r2SCAN+rVV10 predicts that Zr2AgGa in Fm-3m has an energy of formation of -0.33 eV per atom.